Computed values

According to DFT-PBEsol, the (110) surface of Ca3SnSe4 in P4/mmm (14.7 Å film) has an electron affinity of 3.2 eV.